* Ge in place of one Si atom in the top plane of the Si-terminated C49-TiSi2(021) surface, axes a < c < b: rev-vdW-DF2 (remark: the real surface would probably be partly covered by its own adatoms) Ge height above the topmost atoms of the clean surface 0.12 Å, Ge displacement from the ideal lattice site 0.12 Å, shortest d(Ge–Si) 2.43 Å, shortest d(Ge–Ti) 2.71 Å, net charge on germanium (Bader partitioning) -0.58 e, largest atomic displacement in the host lattice 0.03 Å